| Formula | Case | Theory | Remark | Result |
|---|---|---|---|---|
| gas-phase silylation reaction Ta(N(CH₃)₂)5 + Si₂H₆ → Ta(N(CH₃)₂)4(SiH₃) + SiH₃N(CH₃)₂ | - | transition-state theory with Eckart tunneling on PBE0-D3(BJ)//ωB97X-D3(BJ) | not checked against measurements | log10 of the rate constant in cm³ molecule⁻¹ s⁻¹ (100 °C, high-pressure limit) -31.1; log10 of the rate constant in cm³ molecule⁻¹ s⁻¹ (200 °C, high-pressure limit) -28.2; log10 of the rate constant in cm³ molecule⁻¹ s⁻¹ (300 °C, high-pressure limit) -26.2; log10 of the rate constant in cm³ molecule⁻¹ s⁻¹ (400 °C, high-pressure limit) -24.8 |
| gas-phase oxidative addition MoHCp(CO)2 + CH4 → MoH2(CH3)Cp(CO)2 | - | transition-state theory with Eckart tunneling on ωB97M-V//ωB97X-D3(BJ) | this method missed its lab check on rates; may be far slower at low pressure | log10 of the rate constant in cm³ molecule⁻¹ s⁻¹ (100 °C, high-pressure limit) -15.2; log10 of the rate constant in cm³ molecule⁻¹ s⁻¹ (200 °C, high-pressure limit) -14.8; log10 of the rate constant in cm³ molecule⁻¹ s⁻¹ (300 °C, high-pressure limit) -14.5; log10 of the rate constant in cm³ molecule⁻¹ s⁻¹ (400 °C, high-pressure limit) -14.2 |
| Nb(CH₃)₃Cl₂ + HCOOH → Nb(HCOO)(CH₃)₃Cl + HCl (gas-phase protonolysis) | - | transition-state theory with Eckart tunneling on ωB97M-V//ωB97X-D3(BJ) | this method missed its lab check on rates | log10 of the rate constant in cm³ molecule⁻¹ s⁻¹ (100 °C, high-pressure limit) -16.2; log10 of the rate constant in cm³ molecule⁻¹ s⁻¹ (200 °C, high-pressure limit) -15.9; log10 of the rate constant in cm³ molecule⁻¹ s⁻¹ (300 °C, high-pressure limit) -15.6; log10 of the rate constant in cm³ molecule⁻¹ s⁻¹ (400 °C, high-pressure limit) -15.5 |
| Ta(OH)₃I₂ + H₂O → Ta(OH)₄I + HI (gas-phase protonolysis) | - | transition-state theory with Eckart tunneling on PBE0-D3(BJ)//ωB97X-D3(BJ) | the same calculation in ωB97M-V missed its lab check on rates; overstated, as the saddle lies below the reactants | log10 of the rate constant in cm³ molecule⁻¹ s⁻¹ (100 °C, high-pressure limit) -11.6; log10 of the rate constant in cm³ molecule⁻¹ s⁻¹ (200 °C, high-pressure limit) -12.1; log10 of the rate constant in cm³ molecule⁻¹ s⁻¹ (300 °C, high-pressure limit) -12.5; log10 of the rate constant in cm³ molecule⁻¹ s⁻¹ (400 °C, high-pressure limit) -12.7 |
| gas-phase ligand exchange between SiF₄ and SiH(CH₃)₃ to form SiHF₃ and SiF(CH₃)₃ | - | transition-state theory with Eckart tunneling on ωB97M-V//ωB97X-D3(BJ) | not checked against measurements | log10 of the rate constant in cm³ molecule⁻¹ s⁻¹ (100 °C, high-pressure limit) -33.9; log10 of the rate constant in cm³ molecule⁻¹ s⁻¹ (200 °C, high-pressure limit) -29.7; log10 of the rate constant in cm³ molecule⁻¹ s⁻¹ (300 °C, high-pressure limit) -26.9; log10 of the rate constant in cm³ molecule⁻¹ s⁻¹ (400 °C, high-pressure limit) -24.9 |
| gas-phase protolysis MoH2(EtCp)2 + HI → MoH2(EtCp)I + EtCpH | EtCpH: 1-ethylcyclopentadiene | transition-state theory with Eckart tunneling on PBE0-D3(BJ)//ωB97X-D3(BJ) | the same calculation in ωB97M-V missed its lab check on rates | log10 of the rate constant in cm³ molecule⁻¹ s⁻¹ (100 °C, high-pressure limit) -36.6; log10 of the rate constant in cm³ molecule⁻¹ s⁻¹ (200 °C, high-pressure limit) -31.8; log10 of the rate constant in cm³ molecule⁻¹ s⁻¹ (300 °C, high-pressure limit) -28.6; log10 of the rate constant in cm³ molecule⁻¹ s⁻¹ (400 °C, high-pressure limit) -26.3 |
| SnCl₂ + HBr → SnBrCl + HCl (gas-phase protonolysis) | - | transition-state theory with Eckart tunneling on PBE0-D3(BJ)//ωB97X-D3(BJ) | the same calculation in ωB97M-V missed its lab check on rates; overstated, as the saddle lies below the reactants | log10 of the rate constant in cm³ molecule⁻¹ s⁻¹ (100 °C, high-pressure limit) -9.8; log10 of the rate constant in cm³ molecule⁻¹ s⁻¹ (200 °C, high-pressure limit) -10.3; log10 of the rate constant in cm³ molecule⁻¹ s⁻¹ (300 °C, high-pressure limit) -10.7; log10 of the rate constant in cm³ molecule⁻¹ s⁻¹ (400 °C, high-pressure limit) -11.0 |
| gas-phase ligand exchange CoCp2 + Al(CH3)3 → Co(CH3)Cp + Al(CH3)2Cp | - | transition-state theory with Eckart tunneling on r2SCAN-D4//ωB97X-D3(BJ) | not checked against measurements; in ωB97M-V at 300 °C it's limited by the products' separation, so only an upper bound; needs a change of spin, so may be far slower; another path, which needs no crossing of spins, may set the rate | log10 of the rate constant in cm³ molecule⁻¹ s⁻¹ (100 °C, quartet path, high-pressure limit) -27.4; log10 of the rate constant in cm³ molecule⁻¹ s⁻¹ (200 °C, quartet path, high-pressure limit) -23.2; log10 of the rate constant in cm³ molecule⁻¹ s⁻¹ (300 °C, quartet path, high-pressure limit) -20.5; log10 of the rate constant in cm³ molecule⁻¹ s⁻¹ (400 °C, quartet path, high-pressure limit) -19.0 |